Computed values

Formula  Space group  System  Functional  Remark  Result
diamond cubic silicon  Fd3̄m, No. 227  Zn(Si)-Oᵢ pair, charge -1, spin 1/2, about Cs symmetry, nucleus: Si with 4 Si at 2.32 to 2.37 Å, 2.32 Å from the atom with the most spin, mean of 2 alike  HSE06  -  spin density integrated over the atom's Voronoi cell 0.033 electrons; PAW-sphere s spin population of the atom 0.003 electrons; atomic p spin population ρp (PAW sphere) 0.008 electrons; integrated d spin density inside the atomic PAW sphere 0.003 electrons
zinc-blende Si₀.₅Ge₀.₅  -  Cᵢ center, an ordered alloy, charge +1, spin 1/2, about C2v symmetry, nucleus: Ge with 1 C at 1.88 Å and 2 Si at 2.33 Å, 1.88 Å from the atom with the most spin  DD-PBE0 on HSE06 geometries  sensitive to the k-mesh  spin density integrated over the atom's Voronoi cell 0.002 electrons
beta-silicon nitride  P6₃/m, No. 176  C(Si)-O(N) pair, charge 0, spin 1/2, on the N site with 3 Si at a mean 1.73 Å, about Cs symmetry, nucleus: Si with 4 N at 1.73 to 1.78 Å, 2.9 Å from the atom with the most spin, mean of 2 alike  PBEsol on HSE06 geometries  -  spin density integrated over the atom's Voronoi cell 0.030 electrons
4H-silicon carbide  -  O(C)-Hᵢ pair, 4H polytype, charge 0, spin 1/2, on the quasi-cubic site of C, about C1 symmetry, nucleus: Si with 1 H at 1.74 Å and 3 C at 1.86 to 1.89 Å, with the most spin  r²SCAN on HSE06 geometries  this charge is never the stable one  spin density integrated over the atom's Voronoi cell 0.303 electrons
α-quartz silica  P3₂21, No. 154  Sn(Si)-Oᵢ pair, charge +2, spin 1, about C1 symmetry, nucleus: Si with 4 O at 1.56 to 1.92 Å, 2.77 Å from the atom with the most spin  HSE06  -  spin density integrated over the atom's Voronoi cell 0.020 electrons; PAW-sphere s spin population of the atom 0.002 electrons; atomic p spin population ρp (PAW sphere) 0.008 electrons; integrated d spin density inside the atomic PAW sphere 0.007 electrons
α-alumina  -  Wᵢ center, charge +1, spin 1/2, about Ci symmetry, nucleus: Al with 6 O at 1.83 to 2.01 Å, 2.86 Å from the atom with the most spin, mean of 2 alike  r²SCAN on HSE06 geometries  -  spin density integrated over the atom's Voronoi cell 0.004 electrons
monoclinic hafnium oxide  -  F(O)-Fᵢ pair, charge -1, spin 1/2, on the O site with 3 Hf at a mean 2.08 Å, about C1 symmetry, nucleus: Hf with 7 O at 2.07 to 2.30 Å, 3.27 Å from the atom with the most spin  DD-PBE0 on HSE06 geometries  -  spin density integrated over the atom's Voronoi cell 0.179 electrons
zircon-type hafnium silicate  -  V(O)-V(Si) pair, charge -3, spin 1/2, about Cs symmetry, nucleus: Si with 4 O at 1.62 Å, 3.64 Å from the atom with the most spin  DD-PBE0 on HSE06 geometries  -  spin density integrated over the atom's Voronoi cell 0.004 electrons
ordered Hf₀.₅Zr₀.₅O₂  Pc, No. 7  F(O) center, polar orthorhombic phase, Hf and Zr in alternate (001) planes, charge 0, spin 1/2, on the O site with 1 Hf and 2 Zr at a mean 2.11 Å, about C1 symmetry, nucleus: Hf with 7 O at 2.05 to 2.25 Å, 3.25 Å from the atom with the most spin  r²SCAN on HSE06 geometries  -  spin density integrated over the atom's Voronoi cell 0.074 electrons
rutile SnO2  P42/mnm  Mg on Sn's site, charge 0, spin 1, about C2v symmetry, nucleus: Sn with 6 O at 2.05 to 2.08 Å, 4.82 Å from the atom with the most spin, mean of 4 alike  r²SCAN on HSE06 geometries  -  spin density integrated over the atom's Voronoi cell 0.000 electrons
monoclinic gallium oxide  -  Cu(Ga) center, charge 0, spin 1, on the Ga site with 6 O at a mean 2.00 Å, about Cs symmetry, nucleus: Cu with 6 O at 1.94 to 2.05 Å, part of the defect and with the most spin  PBEsol on HSE06 geometries  -  spin density integrated over the atom's Voronoi cell 0.938 electrons